Formula; System; Method; Remark; Result
Ir atom dissolved interstitially in amorphous AlN; charge +2, Fermi level at mid-gap, mean over cells' lowest sites; PBEsol on r2SCAN geometries; "not checked against measurements; a learned potential made the glass; charge or spin leaves the guest in some cells"; "solution energy (against bulk Ir) 3.76 eV; solution energy (against a free Ir atom) -4.62 eV"
an extra La atom in hydrogenated amorphous silicon carbonitride (SiCN:H) with 21% H; charge +1, Fermi level at mid-gap, mean over cells' lowest sites; r2SCAN+rVV10 on r2SCAN geometries; "not checked against measurements; the glass is a bond-switching model; the guest binds to a flaw of the glass in some cells; the glass settled further in some cells"; "solution energy (against bulk La) -4.22 eV; solution energy (against a free La atom) -8.44 eV"